Computed values

r2SCAN + spin-orbit coupling + Boltzmann transport with a constant mean free path predicts that C49 ZrSi$_{2}$ (r2SCAN structure, axes c < a < b) (remark: the same calculation in r2SCAN missed its lab check; so anisotropic that a polycrystal's value can lie far from the mean) has a Hall carrier density at 295 K from the absolute value of the average Hall coefficient of 0.427 ×10²² cm⁻³ and a μ$_{Hall}$/ℓ (T = 295 K, MFP ℓ in nm) of 6.05 cm² V⁻¹ s⁻¹.
binary-encounter-Bethe (BEB) theory on Hartree-Fock orbitals with an ωB97M-V threshold predicts that gaseous AlBr3(CO) (name: tribromo(carbonyl)aluminium) (remark: not checked against measurements) has a total electron-impact ionization cross section Q$_{ion}$(12 eV) of 0.351 Å², a total electron-impact ionization cross section Q$_{ion}$(15 eV) of 2.87 Å², a total electron-impact ionization cross section Q$_{ion}$(20 eV) of 6.94 Å², a total electron-impact ionization cross section Q$_{ion}$(30 eV) of 12.1 Å², a total electron-impact ionization cross section Q$_{ion}$(50 eV) of 15.8 Å² and a total electron-impact ionization cross section Q$_{ion}$(70 eV) of 16.3 Å².
r2SCAN on r2SCAN+rVV10 geometries predicts that a vacancy of O at the 180° domain wall on (010) in polar orthorhombic (Pca21) Hf0.5Zr0.5O2 (with the tetragonal pattern kept and the polar layers in register, cations ordered in planes that alternate along c, charge 0, defect at (0.25, 0.25, 0.25) of the non-polar parent's cell, 4-fold O site, one defect per 53 Å² of wall, wall moving with oxygen staying in its cation tetrahedron) (remark: not checked against measurements) has an E$_{a}$ for the wall step through the defect, easier direction of 0.110 eV, a domain-wall step barrier through the defect, harder direction of 0.203 eV, a maximum cumulative energy rise as the domain wall passes the defect, easier direction of 0.219 eV, an overall energy barrier for the domain wall to pass the defect, harder direction of 0.244 eV and a domain-wall propagation barrier in the absence of the defect, at equal wall area of 0.158 eV.
r2SCAN predicts that the MnP-type NiSi(010) / 4 atomic planes of rock-salt TiN(001) / MnP-type NiSi(010) junction (listed from the bottom up, matched at 5:16:5 surface cells, strained by up to 3%, each crystal's close-packed rows turned from the last one's by 3° then 3°) (remark: an idealized interface; a lower structure may exist) has an interplanar spacing across the interface between TiN and the upper NiSi of 2.34 Å, a min. N-Si interatomic distance, TiN/NiSi (top interface) of 1.78 Å, a min. N-Ni interatomic distance, TiN/NiSi (top interface) of 1.91 Å, a min. Ti-Si interatomic distance, TiN/NiSi (top interface) of 2.57 Å and a min. Ti-Ni interatomic distance, TiN/NiSi (top interface) of 2.64 Å.
r2SCAN predicts that 30° Shockley partial dislocation with an Al interstitial in Si (Fd-3m) (Burgers vector 1/6⟨112⟩, line along ⟨110⟩, glide plane (111), core structure: glide set, with its core atoms paired along the line, one defect per 15.4 Å of line) (remark: this method missed its lab check) has a defect–dislocation interaction energy at defect charge q = +1, with attraction counted as positive of 1.16 eV.
LDA gives Al$_{0.75}$Sc$_{0.25}$N in the flat-layer P6_3/mmc-type hexagonal structure (planarity imposed), 8.33% of cation sites occupied by Gd (stress-free, one quasi-random Al32Sc12Gd4N48 cell) (remark: not checked against measurements) a cell parameter a of 3.437 Å and a cell parameter c of 4.306 Å.
RPBE//rev-vdW-DF2 predicts that SiH$_{2}$OC(CH$_{3}$)(CHC(CH$_{3}$)(O)) on Pt(111) (remark: the same calculation in rev-vdW-DF2 missed its lab check; some starts fell apart, so it may be short-lived) has a reaction energy of formation from gaseous CH$_{4}$, H$_{2}$O, SiH$_{4}$ and H$_{2}$ of 5.52 eV.
transition-state theory on HSE06-D3(BJ)//r2SCAN+rVV10 predicts that the reaction O-H* + Ru(tmm)(CO)3 → O-Ru(CO)3(tmm·H)* (Ru(tmm)(CO)3 = tricarbonyl(trimethylenemethane)ruthenium) at a full inhibitor layer of 3-hexyne (bound by hexyne + H* → C6H11*; 3.0 per nm²), less one molecule per cell, on hydroxylated m-ZrO$_{2}$(-111) with 4.5 bridging OH/nm² (1.33 nm² cell, gas at 10 Pa) (remark: not checked against measurements; the product can fall back, so it assumes a further step that takes 1 s; the reference layer relaxed to a lower form; with estimated vibrations) has a lg(r$_{net}$ / s⁻¹) per site, competing pathways excluded, T = 150 °C of -11.8, a lg(r$_{net}$ / s⁻¹) per site, competing pathways excluded, T = 250 °C of -11.3 and a lg(r$_{net}$ / s⁻¹) per site, competing pathways excluded, T = 350 °C of -11.6.
PBEsol predicts that interstitial potassium in zincblende SiGe (an ordered alloy, in the lowest form on its migration path) (remark: a rival form or path lies close; not checked against measurements) has a relaxation volume ΔV$_{rel}$ of the +1 charge state, Fermi energy at the valence band edge of 28.3 Å3 and an Ω$_{rel}$ for q = +1 with E$_{F}$ at the conduction-band minimum of 25.2 Å3.
r2SCAN+rVV10 predicts that the reaction MoOF4 → MoF4* + O* at a full inhibitor layer of butanethiol (bound by BuSH → C4H9* + S* + ½ H2; 2.7 per nm²) on clean W(110) surface (1.48 nm² cell) (remark: not checked against measurements; the inhibitors move aside, over an unknown barrier) has a ΔE$_{rxn}$ (separated reactants → adsorbed products) of -2.59 eV.
r2SCAN on r2SCAN+rVV10 geometries gives an N atom (bonded to 2 C and Al, and to Al of the surface; one of 2 alike) of intact adsorbed Al(NMe2)3 on NiAl(110) (clean surface) (coverage 1.08 per nm²) a ground-state q$_{Bader}$(N) of -1.57 e, a N Bader charge (core-hole state, incl. hole charge) of -1.35 e and an adsorbate Bader electron gain in the core-hole state (overstates charge transfer) of 0.42.
RPBE//r2SCAN+rVV10 predicts that the reaction Cl* + H* → HCl(g) (recombinative desorption) at the two atoms of one dimer (Ge-Cl and Ge-H) on H-passivated Si$_{0.75}$Ge$_{0.25}$(001)-2×1, except at the reaction site, pseudomorphic to Si with −1.0% in-plane strain (2.36 nm² cell) (remark: r2SCAN+rVV10 missed its lab check on barriers; one random arrangement of the alloy) has an activation energy of 1.59 eV, a reverse barrier from the adsorbed products of 0.06 eV and an effective energy barrier including the desorption step (largest climb from any state to any later state) of 1.59 eV.
r2SCAN predicts that interstitial hydrogen in ZrN (Fm-3m) (under 1 bar of H2, if no compound forms) (remark: not checked against measurements) has a log10 of the hydrogen solubility (atoms per host atom) at 100 °C of -23.0, a log10 of the hydrogen solubility (atoms per host atom) at 400 °C of -14.4 and a log10 of the hydrogen solubility (atoms per host atom) at 800 °C of -10.4.
ωB97M-V//ωB97X-D3(BJ) predicts that gaseous IrOF2 (name: difluorooxoiridium) (remark: not checked against measurements) has a vertical ionisation energy (VIE) of 10.83 eV, an IE_ad of 10.53 eV, a VEA of 2.17 eV, an adiabatic electron affinity (AEA) of 2.97 eV and a vertical detachment energy of the anion of 3.51 eV.
r2SCAN gives a defect pair of magnesium replacing silicon and interstitial hydrogen in 4H-SiC (4H polytype, charge -1, Cs symmetry, local vibrational mode: the highest of 3, mainly a stretch of C-H) a proportion of the vibrational mode's kinetic energy localised on the hydrogen of the defect of 0.94, a squared amplitude of the normalized mass-weighted eigenvector on a C atom 1.09 Å from the defect H of 0.06 and a tilt of the defect H atom's oscillation direction away from the c-axis of 19 °.
a mean-field microkinetic model on optB88-vdW//rev-vdW-DF2 (worse than guessing on published processes) gives thermal ALD of WSi$_{2}$ on the Si-terminated (112) face of WSi$_{2}$ in its tetragonal structure (WOCl$_{4}$ pulse then SiH$_{3}$N(CH$_{3}$)$_{2}$ pulse) (doses: 10 Pa for 2 s then 100 Pa for 10 s, with 5 s purges) (remark: this model missed its lab check; some by-products' volatility is assumed; saturation is unsure, as dense layers rebuild the surface; no growth of WSi2, with solid SiO2 favoured; that may be false, as this functional puts deposition too far uphill; not yet steady) a net GPC (Si, 200 °C) of 0.13 atoms/nm² and a net GPC (W, 200 °C) of 0.00 atoms/nm².